{"compound": "the reaction Ir(EtCp)(chd)* → Ir(cyclo[CH2CHCHCHCHCH])(EtCp)* + H* on Ir(111) precovered with 5.6 CO per nm²", "system": "1.61 nm² cell, chd: 1,3-cyclohexadiene", "method": "r2SCAN+rVV10//rev-vdW-DF2", "remark": "the same calculation in rev-vdW-DF2 missed its lab check on clean surfaces' barriers", "activation barrier from the adsorbed reactant [eV]": 0.64, "energy of the transition state less that on the clean surface, both relative to the gas [eV]": 0.14}
{"compound": "the reaction MoO2Cl2* → MoO2Cl* + Cl* on Mo(321) precovered with 5.4 Al per nm²", "system": "1.11 nm² cell", "method": "r2SCAN+rVV10//rev-vdW-DF2", "remark": "the same calculation in rev-vdW-DF2 missed its lab check on clean surfaces' barriers; it may split as it lands", "activation barrier from the adsorbed reactant [eV]": 0.59}